Simulation summary

Formula	Case	Theory	Remark	Result
bare Pt(111)	reaction Ru(tmm)(CO)3 → C7H5O3Ru* + H* (by C-H scission; Ru(tmm)(CO)3 = tricarbonyl(trimethylenemethane)ruthenium) at a full inhibitor layer of acetic acid (bound by AcOH → C2H3O2* + ½ H2; 7.2 per nm²), 1.67 nm² cell, gas at 10 Pa	transition-state theory on optB88-vdW//r2SCAN+rVV10	not checked against measurements; a structure isn't fully relaxed; an inhibitor lifts off the surface, over an unknown barrier; from a constrained structure, not a true saddle; includes a rearrangement of the surface; other bonds change too; the inhibitors move aside, over an unknown barrier; with estimated vibrations	decadic logarithm of the rate coefficient in s⁻¹ for reaction out of the adsorbed state at 250 °C -24.7
bare TiN(100) surface	reaction MoOCl4 → MoOCl3* + Cl* at a full inhibitor layer of butanethiol (bound by BuSH → C4H9S* + ½ H2; 5.6 per nm²), less one molecule per cell,, 1.78 nm² cell, gas at 10 Pa	transition-state theory on rev-vdW-DF2//r2SCAN+rVV10	not checked against measurements; from a constrained structure, not a true saddle; the adsorbed precursor is ionized, so this holds only at about one per cell; the inhibitors move aside, over an unknown barrier; the reference layer relaxed to a lower form; the top may be a constrained point on the way into the layer; with estimated vibrations	decadic logarithm of the rate coefficient in s⁻¹ for reaction out of the adsorbed state at 400 °C 8.5
bare cubic TaN(100), distorted	reaction Ta(NMe2)5 → Ta(NMe2)4* + NMe2* (Ta(NMe2)5 = pentakis(dimethylamido)tantalum) at a full inhibitor layer of acetic acid (bound by AcOH → C2H3O2* + ½ H2; 5.2 per nm²), 1.54 nm² cell, gas at 10 Pa	transition-state theory on rev-vdW-DF2//r2SCAN+rVV10	not checked against measurements; from a constrained structure, not a true saddle; its electronic state is in doubt; the ideal slab's distortion is peculiar to this cell; with estimated vibrations	decadic logarithm of the rate coefficient in s⁻¹ for reaction out of the adsorbed state at 250 °C -32.3
bare CoSi<sub>2</sub>(111) slab with a Si-Co-Si top trilayer	reaction [C6H6N]* + MoCl5 → Cl* + [C6H6N]MoCl4 at a full inhibitor layer of aniline (bound by aniline → C6H6N* + H*; 3.6 per nm²), 1.10 nm² cell, gas at 10 Pa	transition-state theory on rev-vdW-DF2//r2SCAN+rVV10	not checked against measurements; an unconfirmed saddle; the adsorbed precursor is ionized, so this holds only at about one per cell; with estimated vibrations	decadic logarithm of the rate coefficient in s⁻¹ for reaction out of the adsorbed state at 400 °C -2.3
amorphous MoO3 with 4.1 OH per nm² (a model of molybdenum's native oxide), carrying the product of O-H* + Ru(EtCp)(dmpd) → O-Ru(EtCp)* + Hdmpd	reaction Ru(EtCp)* + H2 → RuH* + EtCpH, 1.46 nm² cell, gas at 10 Pa	transition-state theory on optB88-vdW//r2SCAN+rVV10	not checked against measurements; from a constrained structure, not a true saddle; one patch of a glass that a learned potential made; the precursor's own reaction is doubtful; with estimated vibrations	decadic logarithm of the rate coefficient in s⁻¹ for reaction out of the adsorbed state at 250 °C -0.2
bare C54-TiSi<sub>2</sub>(001) slab	reaction Hf(NMe2)4 → C8H23HfN4* + H* (by C-H scission; Hf(NMe2)4 = tetrakis(dimethylamido)hafnium) at a full inhibitor layer of aniline (bound by aniline → C6H6N* + H*; 4.5 per nm²), less one molecule per cell,, 1.57 nm² cell, gas at 10 Pa	transition-state theory on optB88-vdW//r2SCAN+rVV10	not checked against measurements; other bonds change too; the inhibitors move aside, over an unknown barrier; the slab has a lower form; with estimated vibrations	decadic logarithm of the rate coefficient in s⁻¹ for reaction out of the adsorbed state at 250 °C -11.0
a-Ta<sub>2</sub>O<sub>5</sub> (4.7 OH/nm²)	reaction O-H* + Ru(cymene)(chd) → O-Ru(chd)(cymene·H)* (Ru(cymene)(chd) = (1,3-cyclohexadiene)(p-cymene)ruthenium), 1.27 nm² cell, gas at 10 Pa	transition-state theory on HSE06-D3(BJ)//r2SCAN+rVV10	r2SCAN+rVV10 missed its lab check on sticking probabilities; a lower path may exist; one patch of a glass that a learned potential made; the slab has a lower form; with estimated vibrations	decadic logarithm of the rate coefficient in s⁻¹ for reaction out of the adsorbed state at 250 °C -4.0
(0001) face of ruthenium with atomic oxygen adsorbed in one of every four hcp hollows (2×2 periodicity)	reaction Hf(MeCp)2Me(OMe) → Hf(MeCp)2Me* + OMe* (Hf(MeCp)2Me(OMe) = methoxo(methyl)bis(methylcyclopentadienyl)hafnium), 1.01 nm² cell, gas at 10 Pa	transition-state theory on optB88-vdW//r2SCAN+rVV10	r2SCAN+rVV10 missed its lab check on sticking probabilities; a lower path may exist; crowded by its periodic images; with estimated vibrations	decadic logarithm of the rate coefficient in s⁻¹ for reaction out of the adsorbed state at 250 °C 7.4